Compound	Space group	Functional	m_e* [m_e]
Al₂CF₂	P-3m1	LDA	0.47